Calculated properties

With one-shot HSE06 on r2SCAN+rVV10 orbitals and geometries, we obtain for a slab model of the monoclinic ZrO$_2$ (111) surface (P21/c, free-standing, 6 cation layers) (bare slab, 1 Sr_Zr + 1 V_O per 49 Å² cell, Sr in the middle layers) (remark: not checked against measurements) a solution energy with chemical potentials set by B1 SrO and m-ZrO$_2$ of 1.308 eV per Sr.